{"compound": "bare Ru(0001) versus amorphous Si3N4 with 4.3 NH2 and 4.3 NH per nm²", "system": "initial uptake of tetrakis(dimethylamido)titanium after the inhibitor aniline (100 Pa; a full layer wherever it stays), precursor at 10 Pa", "method": "transition-state theory on optB88-vdW//r²SCAN+rVV10 (no better than guessing on published processes)", "remark": "r2SCAN+rVV10 missed its lab check on sticking probabilities; first steps on ideal surfaces, not a film's selectivity; one patch of a glass that a learned potential made; the slab has a lower form; this approach missed its lab check on selectivity; uptake on Ru(0001) may be too high", "log10 of the ratio of the uptake rate on Ru(0001) to that on Si₃N₄ at 150 °C": -3.3, "log10 of the ratio of the uptake rate on Ru(0001) to that on Si₃N₄ at 250 °C": -3.2, "log10 of the ratio of the uptake rate on Ru(0001) to that on Si₃N₄ at 350 °C": -3.1}